Computed values

Crystal	Symmetry	Method	Perceptual lightness L*	Redness (a*)	CIELAB b*	CIELAB chroma C*
Zn3 Zr4	I4/mmm, #139	DFT (r2SCAN)	80	-1	2	2
Ir4 Mg3 W1	P4/mmm, #123	DFT (r2SCAN)	77	-1	-3	3